Computed values

low-cristobalite SiO<sub>2</sub> (101) facet carrying trimethylsilyloxy groups at 2.4/nm² and OH at 2.4/nm², Cl atom (bonded to B; one of 3 alike) of intact adsorbed BCl3, coverage 0.61 × 10¹⁴ cm⁻²; r2SCAN+rVV10 (remark: one of several forms of this termination; at best metastable, as a reacted form is lower); internuclear distance of the chlorine-boron bond 1.83 Å; height along the surface normal, measured from the adsorbate-free slab's topmost heavy atom -1.4 Å